Simulation summary

bare TiN(100), reaction [C5H9O2]* + MoO2Cl2 → Cl* + [C5H9O2]MoO2Cl* at a full inhibitor layer of pivalic acid (bound by tBuCOOH → C5H9O2* + ½ H2; 3.9 per nm²), less one molecule per cell,, 1.78 nm² cell
functional: r²SCAN+rVV10
remark: an unconfirmed saddle; other bonds change too
qB(reacting Ti, TS) from Bader charge analysis: 1.96 e
qB(reacting O, TS) from Bader charge analysis: -1.21 e
qB(reacting Mo, TS) from Bader charge analysis: 2.46 e
qB(reacting Cl, TS) from Bader charge analysis: -0.69 e

(101)-oriented anatase TiO2 with a clean surface, reaction SiMe3(NMe2) → SiMe3* + NMe2* (dissociative adsorption), periodic surface cell, 1.16 nm²
functional: r²SCAN+rVV10
net charge of the reacting Ti atom from Bader analysis of the transition state: 2.32 e
net charge of the reacting O atom from Bader analysis of the transition state: -1.35 e
net charge of the reacting Si atom from Bader analysis of the transition state: 2.98 e
net charge of the reacting N atom from Bader analysis of the transition state: -1.25 e